DFT results

| formula | case | method | remark | core-level Al 2p3/2 binding-energy shift (relative to the substrate's own line) [eV] | initial-state part of the Al 2p3/2 shift (relative to the substrate's own line) [eV] | final-state (screening) part of the Al 2p3/2 shift (relative to the substrate's own line) [eV] |
|---|---|---|---|---|---|---|
| amorphous Al2O3 with 7.2 OH per nm² | surface Al atom (bonded to 5 O, and to F of the adsorbate; 3.3 Å below the adsorbate-free surface's top heavy atom) beside reacted ClF3 (split into ClFO (with O from the slab, with no bond to the surface) and 2 × F (on Al)), coverage 0.90 per nm² | r²SCAN ΔSCF on r²SCAN+rVV10 geometries | its lab check passed, but had no case like this; one small patch, and a learned potential made the glass; the surface is metastable, as it has a lower form; other products may be lower | -0.03 | -0.15 | 0.12 |